Cu2O(100) with 5.6 bridging OH per nm² (a model of copper's native oxide) versus methylated amorphous SiO2 (a model of SiOCH), with 2.8 Si-CH3 and 1.4 OH per nm², initial uptake of bis(ethylcyclopentadienyl)ruthenium with no inhibitor, precursor at 10 Pa | transition-state theory on r²SCAN+rVV10 (no better than guessing on published processes) (remark: this method missed its lab check on sticking probabilities; first steps on ideal surfaces, not a film's selectivity; one patch of a glass that a learned potential made; the limits are for a further step that takes 1 s or no time; the slab may have a lower form; this approach missed its lab check on selectivity; uptake on SiOCH may be too high; uptake on oxidised Cu may be too high) | lower-bound estimate of the decadic logarithm of the uptake-rate ratio of oxidised Cu to SiOCH at 150 °C: 9.0 | log10 of the oxidized-Cu/SiOCH uptake rate ratio, upper limit, at 150 °C: 12.9